r2SCAN meta-GGA gives Fe₄Pd₃Pt (P4/mmm, #123) a magnetic moment of 1.8 Bohr magnetons per atom. r2SCAN meta-GGA gives GaLiOsW (F-43m, #216) an incompressibility of 218 GPa. the bands' velocities (r2SCAN, with PBEsol's spin-orbit correction) gives TaVN (P4/nmm) (spin-orbit: if heavy) a r²SCAN intraband plasma frequency with spin-orbit coupling correction, if any of 5.05 eV. r2SCAN meta-GGA gives GeRu₃Ti₂ (P-3m1, #164) a magnetic moment of 0.0 Bohr magnetons per atom. r2SCAN meta-GGA predicts that Cd₁₇Sr₂ (R-3m, #166) has a mass density of 7.81 g cm⁻³, an energy above the convex hull of competing phases of 5 meV atom⁻¹, a cohesion energy of 1.33 eV per atom and a density of states at the Fermi level of 0.36 per eV per atom. r2SCANh predicts that NaTaNb2O5F6 (C2/c) has an E_f of -3.2 eV per atom. r2SCAN+rVV10 gives a (100)-oriented KLaP₂S₆ surface (P2₁/c, #14) an IP of 5.8 eV. Boltzmann equation in PET-MAD, on a structure that the potential relaxed and DFT didn't predicts that ZnGa2GeN4 (P-42m) (temperature: 300) has an average lattice thermal conductivity at 300 K from the Boltzmann transport equation with a machine-learned potential of 93.60 W m⁻¹ K⁻¹, a MLIP-BTE lattice thermal conductivity κ_L in the best-conducting direction at 300 K of 95.19 W m⁻¹ K⁻¹, a κ_L along the lowest-κ direction at 300 K (MLIP, BTE) of 92.81 W m⁻¹ K⁻¹, a highest-to-lowest directional ratio of lattice thermal conductivity κ_l at 300 K obtained by solving the BTE with a machine learning potential (MLP) of 1.03, an average lattice thermal conductivity without isotope scattering at 300 K from the Boltzmann transport equation with a machine-learned interatomic potential of 111.25 W m⁻¹ K⁻¹ and an average phonon broadening relative to mode frequency at 300 K from the BTE with a machine-learning force field of 0.26 %.